Simulation summary

When a freestanding nanosheet of polar Pmn2_1-phase HfO2 with (010) faces and 6 cation layers (indexed on a 3.4 × 5.1 × 3.8 Å cell, with 1 H2O taken up on each face per 26 Å² cell) is calculated with r2SCAN+rVV10 (remark: not checked against measurements), the polar displacement at the film center normalized to the bulk value (along the bulk polar direction) is 99 %, the magnitude of the lateral cation–anion polar displacement at the film's mid-thickness is 0.311 Å and the absolute out-of-plane polar displacement of the cations with respect to the anions at mid-film is 0.000 Å.
When an O atom (neighbours Zn at 1.90 Å (which has 3 O), Zn at 1.95 Å (4 O), Zn at 2.02 Å (4 O), Zn at 2.16 Å (5 O); 2.62 Å from the defect) at an O vacancy holding one H (charge -1; as H on metal; the missing O was bonded to 2 In and 1 Zn; nearest metals Zn at 1.9 Å, In at 2.1 Å, In at 2.2 Å, Zn at 2.6 Å and Zn at 2.9 Å) in a-InZnO (In:Zn = 1:3) is calculated with HSE06 on r2SCAN geometries (remark: such values missed their lab check; a learned potential made the glass; it may ionize in a larger cell; metals trap two of the electrons, and in HSE06 such forms are almost never as stable as charge +1), the C_Q(¹⁷O) is 2.84 MHz and the quadrupolar asymmetry is 0.36.
We ran HSE06 on the Mg–Cu complex (Mg_{Al}–Cu_{i}) in corundum (Al2O3) (charge -1, spin 1/2, about C3 symmetry, nucleus: O with 3 Al at 1.79 to 1.88 Å and 1 Cu at 2.14 Å, 2.38 Å from the atom with the most spin, mean of 3 alike) (remark: this charge is never the stable one) and found that its ¹⁷O A-tensor eigenvalue of smallest magnitude is -158 MHz, its ¹⁷O A-tensor eigenvalue of intermediate magnitude is -158 MHz, its ¹⁷O principal hyperfine coupling constant (largest in magnitude) is -204 MHz and its core contribution to the ¹⁷O Fermi contact term is 9.86 MHz.
When Mg diffusion along the Σ3 (111)[1-10] symmetric tilt grain boundary in bcc Mo is calculated with r2SCAN (remark: this method missed its lab check), the E_segr vs the solute in its ground-state site in bulk Mo (<0 = bound) is -0.63 eV.
We ran r2SCAN ΔSCF on r2SCAN+rVV10 geometries on a C atom (in C6H16N2Zr; bonded to 3 H and N; one of 2 alike) of the adsorbed product of the step O-H* + O-Zr(NEtMe)3* → (O)2Zr(NEtMe)2* + HNEtMe (earlier: Zr(NEtMe)4 binds at O-H and loses NEtMe as HNEtMe) on amorphous SiO2 with 4.1 OH per nm² (coverage 0.69 per nm²) (remark: its lab check passed, but had no case like this; one small patch, and a learned potential made the glass; the surface is metastable, as it has a lower form; the product may have lower forms) and found that its C 1s binding energy (referenced to the vacuum level of the adsorbate-free surface, calibrated to one measured line) is 290.80 eV.
We ran optB88-vdW//rev-vdW-DF2 on the reaction CH3OH* → CH2OH* + H* on Ru(0001) precovered with 1.3 dmpd per nm² (1.59 nm² cell, dmpd: 2,4-dimethylpentadienyl) (remark: not checked against measurements) and found that its reaction energy with each species adsorbed separately is -0.19 eV.
When single hydrogen atom at an oxygen vacancy site in amorphous In-W-Zn oxide, cation ratio In:W:Zn = 3:1:2 (mean over sites, Fermi level at the conduction band minimum, against ½O2 and ½H2) is calculated with r2SCAN (remark: a learned potential made the glass; not checked against measurements; single trapped electrons weren't searched, and may be lower in hybrids; at some sites another trap is over 1 eV lower), the formation energy of the defect in the -1 charge state is 4.00 eV.
We ran r2SCAN on HSE06 geometries on the S–vacancy complex (S_{P}–Vac_{Ga}) in cubic GaP (charge 0, spin 1, about C3v symmetry, nucleus: Ga with 4 P at 2.34 to 2.37 Å, 2.34 Å from the atom with the most spin, mean of 3 alike) and found that its atomic spin population (Voronoi partitioning) is 0.004 electrons.
We ran HSE06 ΔSCF on an N atom (bonded to 3 Si at 1.74 to 1.87 Å; 3.5 Å from the defect's centre; 3.7 Å into the amorphous Si3N4 from the interface at the Ga face (0001) of GaN) at an N vacancy (charge -1; 5.3 Å into the amorphous Si3N4 from the interface at the N face (000-1) of GaN) in a stack of Si3N4 on the polar planes of GaN (remark: atoms' shifts narrowly missed their lab check; one small model of the interface; includes this model's interface dipole) and found that its ΔBE(N 1s) vs. the interior average of defect-free GaN is -0.47 eV.
We ran RPBE//rev-vdW-DF2 on the reaction Rh(C2H4)2(acac)* → Rh(CH3C(O)CHC(CH2)O)(C2H4)2* + H* on Rh(211) precovered with 4.5 Si per nm² (1.78 nm² cell, acac: acetylacetonate) (remark: it binds differently on the clean surface) and found that its change in apparent activation energy relative to the clean surface, both measured from the gas phase is 0.37 eV.
We ran DD-PBE0 on r2SCAN geometries on an interstitial Zr impurity in hydrogenated silicon carbonitride dielectric (amorphous SiCN:H, [H] = 39 at.%) (charge 0, mean over cells) (remark: not checked against measurements; the glass is a bond-switching model; a lower path may be missing) and found that its migration barrier over 10 Å from the lowest-energy site is 5.64 eV.
When Re incorporated on the Ga sublattice (Re_{Ga}) in hexagonal GaN (charge +2, 2 unpaired electrons) is calculated with PBEsol (remark: from a small supercell, whose images affect the defect strongly), the Re–N distance to the 3 nearest N neighbors is 1.92 Å, the spring constant along the Re–N axis for each of the 3 nearest N atoms is 16.3 eV/Å², the separation between rhenium and its 4th closest neighboring nitrogen atom is 1.95 Å and the k_stretch(Re–N) for the 4th nearest N is 15.1 eV/Å².
When the reaction Al(CH3)2* → AlCH3* + CH3* (decomposition of an adsorbed fragment; the group's CH3 moves to a surface Al atom that is three or more bonds from its site, and its Al atom bonds to a surface N atom that is two bonds from its site) at two bonded surface atoms (Al-H and N-Al(CH3)2) on otherwise adsorbate-free AlN(10-10) (1.23 nm² cell) is calculated with rev-vdW-DF2//r2SCAN+rVV10 (remark: not checked against measurements), the energy of reaction is -0.32 eV and the reaction energy (to the product, at the best site found) is -0.58 eV.
We ran rev-vdW-DF2//r2SCAN+rVV10 on the etch step HCl(g) → Cl (on 2 La) + H (on 1 OH) (HCl splitting its H-Cl bond, starting over La and O) on hydroxylated hexagonal La2O3(0001), with 10.0 OH per nm² (1.20 nm² cell) (remark: not checked against measurements; other bonds change too; the surface has many forms, and lower ones may exist; the surface is metastable, as it has a lower form) and found that its ΔE_min of the same dissociation, separated reactants → lowest product found, any bonding is -2.04 eV.
We ran optB88-vdW on MoS2 (P6_3/mmc, hexagonal) (2H polytype, in shear on (0001) along [2-1-10], other stresses relaxed) and found that its Cauchy shear stress τ under 8.8% shear deformation is 0.51 GPa and its Cauchy shear stress τ under 10.5% shear deformation is 0.41 GPa.
When an N atom (bonded to H, C and N; donating an H bond to O) of intact adsorbed 1,2,4-triazole on hydroxylated monoclinic ZrO2 (-111) facet with 4.5 μ-OH groups per nm² (coverage 0.75 per nm²) is calculated with PBEsol ΔSCF on r2SCAN+rVV10 geometries (remark: not checked against measurements), the core-level N 1s binding-energy shift (relative to N bonded to H, C and N in gaseous triazole) is -1.50 eV.
We ran r2SCAN+rVV10 on the ligand transfer F* + HCOOH → HCOO* + HF, which hands HCOO to a top In atom (originally bonded to 6 F) on InF3 (01-12) (1.17 nm² cell) (remark: not checked against measurements; the product has a lower form) and found that its reaction energy from the separated reactants to the separated products is 0.06 eV and its product desorption energy is 0.51 eV.
We ran ωB97M-V/SMD//B3LYP-D4 on Si-H bond oxidation by CH3CO3H with HF in aqueous solution, SiH2(GeH3)-H cluster model of SiGe (3 further explicit waters, etchant at 1 mol/L, its parts already together, multistep oxidation) (remark: this method missed its lab check) and found that its reactant-complex free energy at 25 °C, referenced to the free reactants is 25.5 kJ mol⁻¹, its ΔG of the adduct intermediate with respect to the separate reactants at 25 °C is 101.5 kJ mol⁻¹, its free energy of the second transition state (formation of the H-O bond with cleavage of the Si-H and O-O bonds) with respect to the isolated reactants at 25 °C is 139.6 kJ mol⁻¹ and its ΔG of the product complex vs. separated reactants (25 °C) is -395.3 kJ mol⁻¹.
When MoF6 adsorbed on fluorinated anatase TiO2(101), with 5.2 terminal F and 5.2 bridging F per nm² (coverage 0.86 per nm², intact) is calculated with r2SCAN+rVV10 (remark: not checked against measurements), the adsorbate binding energy Eb (more negative = stronger binding) is -0.32 eV.
We ran r2SCAN+rVV10 on the reaction Si-O + H2O → Si-OH + H-O of one molecule with one Si-O bond in vitreous TiSi2O6 (at one 1.66 Å bond picked for a low transition state, with the attacked Si bonded to 4 O, and the leaving O to 1 Si and 1 Ti at an angle of 142° to the bond, in the product) (remark: a learned potential made the glass; other bonds change too) and found that its r(Si_attacked–O_leaving) is 3.16 Å, its separation between the Si under attack and the incoming molecule's O is 1.65 Å, its internuclear distance r from the transferred H to the O of the attacking molecule is 1.53 Å and its distance between the leaving O and the transferred H is 1.01 Å.
We ran r2SCAN on a Ga atom (with a share of the trapped electrons; neighbours O at 1.92, 1.92 and 1.97 Å; nearest metal Ga at 2.50 Å; 1.87 Å from the defect) at an O vacancy (charge 0; the missing O was bonded to 4 Ga; nearest metals Ga at 1.9 Å, Ga at 1.9 Å, Ga at 2.4 Å, Ga at 2.8 Å and Ga at 3.1 Å) in a-InGaO (In:Ga = 1:5) (remark: not checked against measurements; a learned potential made the glass; includes a lasting rearrangement of the glass; with the core hole its sign may differ) and found that its initial-state ΔBE(Ga 1s) vs. the Ga mean in the defect-free film is -0.10 eV and its defect-induced initial-state shift in the Ga 1s binding energy of the same atom is -0.16 eV.
When Nb incorporated on the In sublattice (Nb_{In}) in ordered In0.75Al0.25As (P-43m, cubic) (an ordered alloy) is calculated with DD-RSH-CAM, the spectral width of the emission at room temperature (e⁻ capture, initial q = +1) is 0.20 eV.
We ran transition-state theory on rev-vdW-DF2//r2SCAN+rVV10 on the reaction N-H* + AlBr3 → N-AlBr2* + HBr (first ligand exchange) on β-Si3N4(0001) terminated with 6.0 NH2 and 6.0 NH groups per nm² (1.50 nm² cell) (remark: r2SCAN+rVV10 missed its lab check on barriers; a higher saddle may lie on the way; the products lie above the transition state; the saddle may be that of another motion) and found that its log10(kf/s⁻¹) at 100 °C starting from the adsorbed pre-reaction complex is -3.3, its log10(kf/s⁻¹) at 200 °C starting from the adsorbed pre-reaction complex is 0.3, its log10(kf/s⁻¹) at 300 °C starting from the adsorbed pre-reaction complex is 2.6 and its log10(kf/s⁻¹) at 400 °C starting from the adsorbed pre-reaction complex is 4.3.
We ran r2SCAN on argon at the coincidence-lattice interface between the (110) face of Mo and the (001) face of TiN (substituting on the most open Mo site, one solute atom per 0.84 nm², matched at 12:10 surface cells, rotated by 26.2°, TiN strained by -1.9% and -4.1%) (remark: not checked against measurements; an idealized interface, with no sites tried inside the TiN) and found that its ΔE_seg (bulk Mo substitutional reference, negative = exothermic segregation) is -3.34 eV.